ScAl3Se4Te2 in C2, #5 by HSE06 hybrid DFT (remark: doubtful: the cell and its end members may not have kept one structure) → energy of mixing from Sc2Se2Te and Al2Se2Te in the Immm structure 18.84 meV/atom